First-principles data

We ran PET-OMAD-S (machine-learned potential) on Cu<sub>2</sub>C<sub>2</sub>N<sub>2</sub>SeS (Pc) (2/2 superlattice) and found that its K<sub>0</sub> is 49 GPa. When β′-NbRu is calculated with HSE06 hybrid DFT (remark: doubtful: it includes the strain energy of another functional's geometry), the formation energy is -0.33 eV atom⁻¹. When NaCuClI (P3m1) is calculated with DFT (PBEsol), the average volume per atom is 28.1 A^3/atom. We ran r2SCAN meta-GGA on Fe<sub>2</sub>Pt<sub>2</sub>NiAuCu<sub>2</sub> (P-4m2) (1/1 superlattice) and found that its average volume per atom is 13.4 A^3/atom. When HgCdS<sub>2</sub> (Cm) is calculated with AM05 (remark: doubtful: it includes the strain energy of another functional's geometry), the formation energy is -0.41 eV atom⁻¹. When RhPt<sub>2</sub>AlGa (Cmmm) (1/1 superlattice) is calculated with PET-OMat-S (machine-learned potential), the shear modulus (VRH average) is 41.65 GPa, the Hill-averaged Young's modulus is 115.8 GPa, the VRH Poisson's ratio is 0.390, the longitudinal sound velocity v<sub>l</sub> (polycrystalline) is 4.201 km s⁻¹, the polycrystalline transverse sound velocity is 1.787 km s⁻¹ and the Θ<sub>D</sub> (elastic) is 243.8 K. We ran SG4 on BaSrCd<sub>2</sub>Sb<sub>4</sub> (P4/nmm) (2/2 superlattice) and found that its average volume per atom is 29.2 A^3/atom. We ran LAK on CrN (Pnma) and found that its near-Fermi-level density of states (DOS, window half-width ≈ 0.4 eV) is 0.603 states/eV per atom. When BaCaO4 (Cmme) (2 + 2 superlattice) is calculated with r2SCAN meta-GGA, the formation energy is -2.07 eV atom⁻¹. When SrCaTi<sub>2</sub>O<sub>6</sub> (P4/mmm) (2/2 superlattice) is calculated with DFT (PBEsol), the 50th-percentile optical transition energy is 5.937 eV. We ran HISS on MnCu<sub>4</sub>ZnIn<sub>2</sub> (P4/mmm) and found that its calculated band gap is 0.00 eV. We ran DFT (PBEsol) on CdAt<sub>2</sub> (I-42d) and found that its formation energy is -0.58 eV atom⁻¹. When YGe<sub>3</sub> (Cmcm) is calculated with AM05 (remark: doubtful: it includes the strain energy of another functional's geometry), the formation energy is -0.52 eV atom⁻¹. We ran r2SCAN meta-GGA on Hf<sub>2</sub>Zr<sub>2</sub>C<sub>3</sub>S (Cmmm) (1/1 superlattice) and found that its average volume per atom is 13.9 A^3/atom. When Mn<sub>2</sub>Co<sub>2</sub>Pt<sub>2</sub>AlGa (P-4m2) (1/1 superlattice) is calculated with r2SCAN meta-GGA, the magnetic moment is 1.26 Bohr magnetons per atom. We ran DFT (PBEsol) on Fe<sub>6</sub>SiGe (Pm-3) (1/1 superlattice) and found that its crystal density is 7.997 g/cm3, its average nearest-neighbor distance is 2.297 Å, its lattice parameter a is 4.489 Å, its mean interatomic distance between silicon and its 12 nearest neighbouring atoms is 2.505 Å and its mean interatomic distance between germanium and its 12 nearest neighbouring atoms is 2.514 Å.